Calculated properties

At the PBE0-D3(BJ)//ωB97X-D3(BJ) level, the SiH(OH) + O⁻ channel of DEA to gaseous Si(O)H(OH) (remark: not checked against measurements) shows a thermochemical reaction threshold ΔE(0 K) of 4.81 eV.

According to DD-PBE0 on HSE06 geometries, a missing Y atom (v_Y) in cubic Y2O3 (charge +2, spin 3/2, on the Y site with 6 O at a mean 2.28 Å, about C2 symmetry, nucleus: O with 3 Y at 2.28 to 2.40 Å, with the most spin, mean of 2 alike) (remark: the state is in doubt; the ground state is unsure) has an a_iso(¹⁷O) of -14.3 MHz, an axial component of the ¹⁷O hyperfine tensor, (A∥ − A_iso)/2 of -43.1 MHz, a ¹⁷O quadrupolar coupling constant C_Q of -16.8 MHz and an integrated spin magnetization in the atom's Voronoi volume of 0.917 electrons.

At the transition-state theory on r2SCAN+rVV10 level, tetrakis(tert-butoxo)hafnium adsorbed on clean C54-TiSi2(001) (10 Pa gas pressure, 1.57 nm² cell) (remark: not checked against measurements; the slab has a lower form) shows a log10 θ_eq of the intact molecule at 250 °C, neglecting reactions of 0.0.

According to PBE0-D3(BJ)/SMD//B3LYP-D4 with no outer waters, the transformation of the [GeF2(OH)2(H2O)2] octahedron into the [GeF2(OH)2(H2O)] trigonal bipyramid in water (spin multiplicity 1 for both) (atom balance closed with H2O(liq)) (remark: not checked against measurements) has a standard Gibbs free energy change at 25 °C of -21.7 kJ mol⁻¹.